Simulation summary

* MoSi2-type Ti$_{2}$Pd (space group I4/mmm, tetragonal): r2SCAN+SOC E$_{form}$ -0.5 eV/atom
* CsBaBr$_{3}$ (space group I4/mcm, tetragonal): optB88-vdW E$_{form}$ -2.4 eV/atom
* ordered CdS$_{0.2}$Te$_{0.8}$ (space group R3m, rhombohedral): r2SCAN E$_{form}$ -0.6 eV/atom
* Bi$_{2}$Te$_{2}$O$_{7}$ (space group C2/m, monoclinic): BEEF-vdW E$_{form}$ -1.2 eV/atom
* RbIrTe$_{2}$ (space group P6$_{3}$/mmc, hexagonal): r2SCAN (remark: doubtful: two programs disagree under PBEsol) E$_{form}$ -0.6 eV/atom
* nickel gallium sulfide (NiGa$_{2}$S$_{4}$) (space group C2/m, monoclinic): optB86b-vdW (remark: doubtful: it includes the strain energy of another functional's geometry) E$_{form}$ -0.7 eV/atom
* Mg$_{4}$Sc$_{4}$ZnNi (space group Cmmm, orthorhombic): LDA E$_{form}$ -0.2 eV/atom
* LuAlO3 (space group R3c): HSE06 (remark: doubtful: it includes the strain energy of another functional's geometry) E$_{form}$ -3.4 eV/atom
* Fe$_{2}$PtPd (space group P4/mmm, tetragonal): LDA E$_{form}$ -0.1 eV/atom
* Rh$_{5}$Zn (space group P4/mmm, tetragonal): LDA E$_{form}$ -0.1 eV/atom
* Cd$_{3}$HgS$_{2}$Te$_{2}$ (space group P3m1, trigonal): PBEsol E$_{form}$ -0.4 eV/atom
* Ta6PtAg (space group Pm-3): PBEsol E$_{form}$ -0.1 eV/atom